Computed values

Crystal, Space group, System, Functional, Remark, Result
"O-covered Ru(10-10) at a coverage of 6.5 O atoms/nm², starting from the clean surface", -, "removal of one surface atom as RuO3(g), 0.92 nm² slab cell", r²SCAN+rVV10, not checked against measurements; an upper bound; r2SCAN+rVV10's magnetism here may be an artefact, "E_removal (easiest site found, any ligands from the surface) 8.68 eV"
zinc-blende BP, F-43m, "Mg on B's site, charge -1", HSE06 (partly with r²SCAN force constants) + T-matrix, not checked against measurements, phonon frequency at the scattering resonance 4.3 THz
Ge–Ge oxidation in GeF3–GeH3 (Ge cluster model) by HO2⁻(aq), -, "3 more waters included explicitly, 1 mol dm⁻³ etchant, oxidation proceeds stepwise", r²SCAN-D4/SMD//B3LYP-D4, this method missed its lab check, "ΔG of the reactant complex vs. separated reactants (25 °C) 28.9 kJ/mol; Gibbs free energy of the first intermediate (adduct) relative to the separated reactants at 25 °C -51.8 kJ/mol; Gibbs free energy of the second intermediate (adduct) relative to the separated reactants at 25 °C -34.3 kJ/mol; ΔG of TS3 vs. separated reactants (Ge-O bond breaking, 2 H transfers, 25 °C) -16.2 kJ/mol; ΔG(separated reactants → adduct IM3) at 25 °C -60.6 kJ/mol; ΔG of adduct intermediate IM4 with respect to the separate reactants at 25 °C -0.7 kJ/mol"
bilayer of α-In2Se3-type In2S3 (fourfold side down) in AbBcA BcCaB stacking, -, "stacking sequence read from the bottom up, capital letters denote anions", DFT (LDA), "not checked against measurements; rough, as the gap is nearly or fully closed; a layer's own planes slip at some shifts, so it may keep its form only by symmetry", interlayer distance between facing atomic planes 2.734 Å; potential step (top vacuum minus bottom vacuum) -2722.1 mV; interlayer shear mode of rigid layers 17.4 cm⁻¹; interlayer breathing mode frequency in the rigid-layer approximation 25.3 cm⁻¹
O atom elimination from ZrO(OH) upon gas-phase electron capture to leave the Zr(OH)⁻ anion, -, -, CCSD(T)//ωB97X-D3(BJ), not checked against measurements, thermodynamic threshold energy at 0 K 7.22 eV
CaF2, Fm-3m, "vacancy of Ca, charge -2", DFT (r2SCAN), "such values missed their lab check, which had only other elements", F 1s binding-energy shift from the defect-free crystal in the initial-state approximation (average of 8 atoms 2.6 Å from the defect center) -1.66 eV; Ca 2p binding-energy shift from the defect-free crystal in the initial-state approximation (average of 8 atoms 3.8 Å from the defect center) -1.06 eV
a-HfO2 (6.7 OH/nm²), -, "H2O adsorbed on a full inhibitor layer of trimethoxy(propyl)silane (bound by Si(nPr)(OMe)3 + H* → SiC5H13O2* + CH4O; 2.5 per nm²), in-plane cell area 1.19 nm²", ωB97M-V//r²SCAN+rVV10, r2SCAN+rVV10 missed its lab check on layers' densities and losses; one patch of a glass that a learned potential made, "adsorption energy for molecular (undissociated) adsorption, negative if favorable -0.72 eV"
4H-CSi, -, "Si_{C}-V_{C}, 4H polytype, charge +1, spin 1/2, on the quasi-cubic site of C and the quasi-cubic site of C, about C1 symmetry, nucleus: Si with 4 Si at 2.16 to 2.21 Å, part of the defect, 3.5 Å from the atom with the most spin", hybrid DFT (HSE06), the isotropic part lacks core polarization, A_iso(²⁹Si) -3.48 MHz; A_dip(²⁹Si) (A∥ = A_iso + 2A_dip) -4.33 MHz
"fluorinated monoclinic HfO2(-111), with 18.3 F per nm²", -, "reaction Hf(NMe2)* + F* + HNMe2(g) → Hf(NMe2)2* + HF(g) at a top Hf atom (originally bonded to already come out onto the surface, 6.3 Å from its site, and has 6 F), in a rebuilt form of the surface, 1.31 nm² cell", r²SCAN+rVV10, "not checked against measurements; the surface has many rebuilt forms, and lower ones may exist; the surface is metastable, as it has a lower form", ligand uptake energy (negative = exothermic) 1.13 eV
bare Cu(100), -, "ordered monolayer of the thiol C8H18S (R-SH → RS* + ½ H2, R = octyl), 5.26 molecules per nm², 2 per cell", r²SCAN+rVV10 on rev-vdW-DF2 geometries, not checked against measurements; without the metal adatoms that real thiolates bind, monolayer formation energy per molecule from the uncoated substrate and the vapor (negative values favorable) -2.28 eV
gas-phase reaction cyclo[CH(CH2CH3)CH2CH2CH2CH2CH2] → cyclo[CH(CH2)CH2CH2CH2CH2CH2] + CH3, -, -, ωB97M-V//PBE0-D3(BJ), not checked against measurements, reaction enthalpy at 298 K 374.0 kJ/mol
cleavage of SiH* to H* + Si* on Mo(110) with a preadsorbed Br adlayer of areal density 6.2 nm⁻², -, slab cell with a surface area of 1.12 nm², harmonic transition-state theory on rev-vdW-DF2, this method missed its lab check on clean surfaces' barriers, "log10 of the rate constant of the forward reaction in s⁻¹ at 200 °C 8.8; log10 of the rate constant of the forward reaction in s⁻¹ at 300 °C 9.6; log10 of the rate constant of the forward reaction in s⁻¹ at 400 °C 10.2; log10(k_rev/s⁻¹) at 300 °C, per site at unit coverages 8.7"